Computed values

Q: What does PBE0-D3(BJ)/SMD//B3LYP-D4 with no outer waters give for the aqueous conversion of [Mg(C6H6O7)(H2O)3] (octahedral, singlet, ligand bound by 1 alcohol OH and 2 carboxyl O, protonated at carboxyl O and coordinated alcohol O) to [Mg(C6H6O7)(H2O)4] (octahedral, singlet, ligand bound by 1 alcohol OH and 1 carboxyl O, protonated at carboxyl O and coordinated alcohol O) (balanced by liquid water; ligand, in any protonation state: citrate) (remark: not checked against measurements)?
A: The Gibbs energy change under standard-state conditions at 25 °C is 29.3 kJ mol⁻¹.

Task: estimate the DD-PBE0 on HSE06 geometries result for a zirconium–fluorine defect pair (Zr_{Hf}–F_{O}) in monoclinic hafnium oxide (space group P2_1/c) (defect charge 0, S = 1/2, O position (3 × Hf, d_avg = 2.08 Å), ~C1 point symmetry).
Answer: spin population summed over all F atoms 0.05 electrons, spin population summed over all Hf atoms 0.17 electrons, spin population summed over all O atoms 0.26 electrons and spin population summed over all Zr atoms 0.52 electrons

Q: What does LAK on r²SCAN geometries give for an O atom (bonded to 2 In and 2 Zn; 2.90 Å from the defect) at an O vacancy (charge 0; the missing O was bonded to 1 In and 3 Zn; nearest metals Zn at 1.9 Å, In at 2.2 Å, Zn at 2.3 Å, Zn at 2.3 Å and In at 3.3 Å) in amorphous In-Zn oxide (In:Zn = 2:1) (remark: such values missed their lab check; a learned potential made the glass; includes a lasting rearrangement of the glass)?
A: The ¹⁷O QCC (C_Q) is 1.95 MHz.

Q: What does r2SCAN meta-GGA give for an H atom (of a hydroxyl; nearest O at 0.968 and 2.60 Å; its O has In at 2.15 Å (which has 5 O), In at 2.16 Å (5 O), In at 2.33 Å (6 O)) at interstitial H (charge +1; as a hydroxyl; nearest metals In at 2.7 Å, In at 2.7 Å, In at 2.9 Å, Zn at 3.1 Å and In at 3.1 Å) in amorphous In-Ga-Zn oxide (In:Ga:Zn = 10:1:1) (remark: such values missed their lab check, which had only other elements; a learned potential made the glass)?
A: The quadrupolar coupling C_Q(²H) is 0.293 MHz and the electric field gradient asymmetry parameter is 0.04.

Q: What does r²SCAN+rVV10//rev-vdW-DF2 give for the N2H4* → 2 NH2* step on Ru(0001) bearing an adlayer of 5.9 CH3/nm² (lateral cell area: 1.02 nm²) (remark: the same calculation in rev-vdW-DF2 missed its lab check on clean surfaces' barriers; any barrier to entering the layer is left out)?
A: The TS energy vs. gas-phase reactant is -1.04 eV.

Q: What does RPBE on r²SCAN geometries give for Ge on Mo's site in amorphous MoN (mean over sites) (remark: not checked against measurements; a learned potential made the glass; other atoms move most in some hops; some hops end in hardly any well; sites were chosen for an easy hop of the host's atom)?
A: The migration barrier into a neighboring Mo vacancy is 0.47 eV and the difference in vacancy-mediated diffusion activation energy from Mo self-diffusion, taken as barrier difference less vacancy binding energy is -1.29 eV.

Q: What does r²SCAN + harmonic transition-state theory give for an intact Si–N bond near the interface between Si4O5N2 and Si(001) (0.9 Å into the Si from interface 1, total charge 0, reaction: Si-N + H2O → Si-OH + H-N) (remark: one path at one site in one model; an end point may not be fully relaxed; only H's modes are counted, with one too many at the saddle; no tunnelling; not checked against measurements)?
A: The ratio of forward rate constants for H and D, k_f(H)/k_f(D), at 125 °C is 1.1, the ratio of forward rate constants for H and D, k_f(H)/k_f(D), at 400 °C is 1.1, the reverse H/D kinetic isotope effect at 125 °C is 1.0 and the reverse H/D kinetic isotope effect at 400 °C is 1.0.

Task: estimate the HSE06 hybrid DFT result for an interstitial nitrogen atom (N_{i}) in HZO (HfZrO4) (space group Pc) (total spin moment of 1 μB in the +4 charge state and 0 μB in the +3 charge state, with a metastable structure in the +3 charge state) (remark: one charge is never the lowest (negative U); an unsure charge correction; from an extrapolated curve; such values missed their lab check).
Answer: relaxation energy in charge state +4, from the equilibrium geometry of charge state +3 1.62 eV and Huang–Rhys factor S for relaxation in charge state +4 from the geometry of charge state +3 43

Task: estimate the ωB97M-V/SMD//B3LYP-D4 result for the first intermediate in the aqueous cleavage of the Si-As bond of SiF3-AsH2 (a cluster model of arsenic-doped silicon) by water (3 further explicit waters, in pure water, associative path; at this point: adduct).
Answer: Si(central)–As(leaving) Wiberg index 0.91, IAO net charge q(Si) of the central atom 1.72 e, net atomic charge of the leaving As from IAO population analysis -0.13 e and Si–O Wiberg index for the newly created bond 0.57

Task: estimate the DD-PBE0 result for substitutional N on the O site in amorphous Ga-Zn-O (Ga:Zn = 5:1) (on a host O site, original nearest neighbours Ga (1.81 Å), Ga (1.92 Å) and Zn (2.02 Å)) (remark: a learned potential made the glass; not checked against measurements, and a related check on crystals missed; a single hole may be bound too weakly; one site in one model).
Answer: donor ionization energy (+1/0) 2.14 eV, (0/-1) charge transition level below the CBM 2.07 eV, (+1/0) charge transition level above the VBM 2.56 eV and acceptor ionization energy (0/-1) 2.63 eV

Q: What does PBEsol on rescaled r²SCAN geometries give for S at a vacancy trap on the C sublattice of dimolybdenum carbide (Mo2C) (space group Pbcn) (vacancy creation plus S insertion beside 6 Mo, H2S dissociating to supply S and give off H2, removed C at the pure element's chemical potential) (remark: not checked against measurements)?
A: The energy of solution ΔE_sol (ZPE not included) is 1.99 eV and the solution energy including r2SCAN zero-point energy is 1.93 eV.

Q: What does r²SCAN ΔSCF on r²SCAN+rVV10 geometries give for a C atom (bonded to 2 H and C, and to Al of the surface; one of 2 alike) of intact adsorbed C2H4 on clean Al(111) (adsorption density 0.91 nm⁻²) (remark: its lab check passed, but had no case like this)?
A: The C 1s binding energy (referenced to the Fermi level, calibrated to one measured line) is 283.01 eV.

Q: What does dielectric-dependent range-separated hybrid r²SCAN give for substitutional Zn on the S site in freestanding 2H-MoS2 monolayer?
A: The thermodynamically stable charge state with the Fermi level at mid-gap is 0.00 e, the highest thermodynamically stable charge state is 1 e and the minimum stable charge state is -1 e.

Task: estimate the r²SCAN+rVV10 result for the band of the C-C stretch of CH3 bonded to C (mixed with the skeletal bend at C bonded to three C and Hf; one mode per cell) at the reacting site after the step O-H* + Hf(MeCp)2Me(OMe) → O-Hf(MeCp)2(OMe)* + CH4 on hydroxylated α-cristobalite SiO2(101) (single silanols, 4.9 OH/nm²) (A_cell = 1.6 nm²) (remark: such values missed their lab check in r2SCAN+rVV10; the product may have lower forms).
Answer: harmonic frequency 646 cm-1 and harmonic wavenumber with deuterium substituted for hydrogen 587 cm-1

Task: estimate the DFT (PBEsol) result for a single Ru adatom on Ta(110) with Co in a quarter of its top layer (remark: the added element's arrangement is assumed).
Answer: shortest adatom–Ta bond length at the saddle point of the hop with the lowest activation energy 2.33 Å, height above the topmost atom of the clean surface at the saddle point of the lowest-barrier hop 1.79 Å, Bader charge at the saddle point of the lowest-barrier hop -0.69 e and Hirshfeld spin moment (absolute value) of the diffusing adatom at the top of the lowest hopping barrier 0.00 μ_B

Q: What does r²SCAN ΔSCF on HSE06 geometries give for an Al atom (bonded to 3 O at 1.68 to 1.74 Å and 1 S at 2.21 Å; bonded to the added S; 2.2 Å into the amorphous Al2O3 from the interface) at an O vacancy with added S (charge 0; 0.3 Å into the amorphous Al2O3 from the interface) in a stack of amorphous Al2O3 on amorphous InGaZnO4 (remark: atoms' shifts narrowly missed their lab check; one small model of the interface; includes a wider rearrangement of the stack; the frozen core made Al's shifts 12% off in test molecules)?
A: The ΔE_B(Al 2p) referenced to the average line position inside the a-Al2O3 layer without the defect is -0.32 eV.

Q: What does r²SCAN with HSE06 band edges give for an interstitial silicon atom (Si_{i}) in InAl3As4 (space group P-43m) (alloy with an ordered atomic arrangement) (remark: a lower state may be missing; such peaks were too low in GaN)?
A: The luminescence peak if a centre of charge +1 captures a hole radiatively is 0.78 eV.

Q: What does harmonic transition-state theory on RPBE//rev-vdW-DF2 give for the AlI3* → AlI2* + I* step on a θ-CuAl2(101) slab with mixed Al/Cu termination?
A: The log₁₀ of the forward rate constant k_f (s⁻¹) at 200 °C is 11.9, the log₁₀ of the forward rate constant k_f (s⁻¹) at 300 °C is 12.0, the log₁₀ of the forward rate constant k_f (s⁻¹) at 400 °C is 12.0, the log10 of the reverse reaction rate per site in s⁻¹ at unit coverages and 300 °C is 10.6 and the log10 of the probability of reaction per surface impingement from the gas at 300 °C is 0.0.

Task: estimate the ωB97X-D3(BJ) result for the saddle point for the gas-phase PtCl2(CO)2 + Ga(CH3)3 → Pt(CH3)Cl(CO)2 + Ga(CH3)2Cl ligand-exchange reaction (singlet reaction channel).
Answer: d(Ga–Cl) of the forming bond 2.41 Å and BO_Mayer(Ga–Cl) of the forming bond 0.41

Task: estimate the PBEsol ΔSCF on r²SCAN geometries result for a nitrogen–hafnium defect pair (N_{O}–Hf_{In}) in cubic indium oxide (charge 0, on the In site with 6 O at 2.13 to 2.23 Å, atom: In with 1 N at 2.13 Å and 5 O at 2.17 to 2.27 Å, 2.1 Å from the defect) (remark: such values missed their lab check, which had only other elements).
Answer: ΔE_B(In 3d) relative to the same site in the perfect lattice -0.27 eV and In 3d XPS chemical shift vs. the mean of all indium sites in the defect-free crystal -0.26 eV

Task: estimate the r2SCAN meta-GGA result for Li_i at the 90° Si-core Shockley partial in the basal plane of silicon carbide (SiC) (space group P6_3mc) (4H polytype, Burgers vector 1/3⟨1-100⟩, line along ⟨11-20⟩, glide plane (0001), core structure: glide set, with the double-period reconstruction, one defect per 12.3 Å of line) (remark: this method missed its lab check in Si).
Answer: binding energy to the dislocation in charge state +1 (positive = attractive) 0.55 eV

Task: estimate the binary-encounter-Bethe (BEB) theory on G0W0 levels//ωB97X-D3(BJ) result for gaseous AlCl2(OiPr) (name: dichloro(isopropoxo)aluminium) (remark: not checked against measurements).
Answer: electron-impact total ionization cross section (TICS) at 100 eV 18.7 Å², electron-impact total ionization cross section (TICS) at 200 eV 14.7 Å², electron-impact total ionization cross section (TICS) at 500 eV 8.55 Å² and electron-impact total ionization cross section (TICS) at 1000 eV 5.16 Å²

Task: estimate the DD-PBE0 on HSE06 geometries result for a silicon–silicon defect pair (Si_{As}–Si_{As}) in zinc blende gallium arsenide (space group F-43m) (charge -1, spin 1/2, about C2v symmetry, nucleus: As with 4 Ga at 2.44 to 2.48 Å, 4.01 Å from the atom with the most spin, mean of 4 alike) (remark: probably depends on the cell's size).
Answer: ⁷⁵As nuclear quadrupole coupling constant -12.4 MHz and spin density integrated over the atom's Voronoi cell 0.015 electrons

Q: What does r2SCAN meta-GGA give for diffusion of the pair of substitutional Cl and a vacancy on Ti sites along the (011) twin boundary in C54 TiSi2 (conventional cell with a the shortest and c the longest edge) (remark: not checked against measurements; the defect's lowest form includes an antisite, and might come apart; a path might leave an antisite behind)?
A: The migration energy along [100] is 3.67 eV, the lowest-direction migration energy relative to bulk is -0.55 eV and the migration barrier in the easiest direction minus the bulk's, plus the segregation energy is -1.38 eV.

Task: estimate the r²SCAN on r²SCAN+rVV10 geometries result for the adsorbed product of the step O-SnMe3* + H2O → O-SnMe2(OH)* + CH4 (earlier: SnMe4 binds at O-H and loses Me as CH4) on OH-terminated amorphous InGaZnO4 (6.9 OH nm⁻²) (adsorption density 0.86 nm⁻²) (remark: one small patch, and a learned potential made the glass; the surface is metastable, as it has a lower form; the product may have lower forms).
Answer: E_vac(with adsorbate) − E_vac(without adsorbate) -0.29 eV

Q: What does r²SCAN+rVV10 give for the reaction H2 → H* + H* (dissociative adsorption) on bare wurtzite ZnO(10-10) (lateral cell size 1.34 nm²) (remark: not checked against measurements; a product with both H on O may be much lower)?
A: The ΔE_rxn (separated reactants → product) is -0.42 eV.

Task: estimate the HSE06 hybrid DFT result for an N vacancy with added H near the interface of Si3N4 on the polar faces of Al0.25Ga0.75N (1.4 Å into the amorphous Si3N4 from interface 2, the N face, (000-1), of Al0.25Ga0.75N against Si3N4) (remark: one site in one model; the passivant doesn't stay bonded at the defect; its depth differs with its charge; this method missed its lab check).
Answer: trap energy E_T − E_V for the +2/0 transition, with respect to the Al0.25Ga0.75N valence band 2.91 eV

Q: What does DFT (PBEsol) give for a single Hf adatom at a type-A step edge (square microfacet) of Rh(111)?
A: The adsorption energy difference between the foot of the step and the terrace (step minus terrace, negative if the step is favored) is -1.157 eV.

Q: What does HSE06 on r²SCAN geometries give for a Zn atom (bonded to 4 O; 2.72 Å from the defect) at an O vacancy (charge 0; the missing O was bonded to 1 Ga and 2 Zn; nearest metals Zn at 1.6 Å, Zn at 1.6 Å, Ga at 2.4 Å, Zn at 2.7 Å and Zn at 2.8 Å) in amorphous Ga-Zn-O with Ga:Zn = 1:5 (remark: such values missed their lab check; a learned potential made the glass)?
A: The C_Q(⁶⁷Zn) is -16.7 MHz.

Q: What does r²SCAN with a full core hole give for an O atom (of a hydroxyl; neighbours Ga at 1.90 Å (which has 5 O), In at 2.09 Å (6 O); H at 0.983 Å; 0.98 Å from the defect) at interstitial H (charge +1; as a hydroxyl; nearest metals Ga at 2.5 Å, Ga at 2.6 Å, Ga at 2.6 Å, Zn at 2.7 Å and In at 2.8 Å) in amorphous oxide with a metal composition of In:Ga:Zn = 2:3:1 (remark: such values missed their lab check; a learned potential made the glass)?
A: The chemical shift of the O K absorption edge onset vs. the same atom with the defect absent is 2.25 eV and the shift in the center of gravity of the O K-edge absorption relative to the same atom without the defect is 1.31 eV.

Task: estimate the PW6B95-D3(BJ)//ωB97X-D3(BJ) result for the reaction of Ta(NH2)2Br3 with NH3 to form Ta(NH2)3Br2 and HBr in the gas phase (remark: the same calculation in ωB97M-V missed its lab check on activation energies; the saddle lies below the separated products).
Answer: activation enthalpy ΔH‡ at 298 K for the singlet pathway from isolated reactants 32.7 kJ mol⁻¹

Task: estimate the ωB97M-V/C-PCM//B3LYP-D4 result for the aqueous cleavage of the Si-N bond of Si(NH2)2(OH)-NHSiH3 (a cluster model of silicon nitride) by HF2⁻ (2 further explicit waters, etchant at 1 mol/L, associative path) (remark: this method missed its lab check).
Answer: ΔG(separated reactants → reactant complex) at 25 °C 26.0 kJ mol⁻¹, free energy of the Si–F bond-forming transition state TS1 relative to the isolated reactants at 25 °C 50.8 kJ mol⁻¹, ΔG of the first intermediate (adduct) vs. separated reactants at 25 °C -18.0 kJ mol⁻¹, ΔG(separated reactants → transition state 2) for forming the Si–F bond at 25 °C 46.4 kJ mol⁻¹, ΔG(IM2) relative to isolated reactants (adduct, T = 25 °C) 21.2 kJ mol⁻¹ and Gibbs free energy of TS3 (H transfer) relative to the separated reactants at 25 °C 44.2 kJ mol⁻¹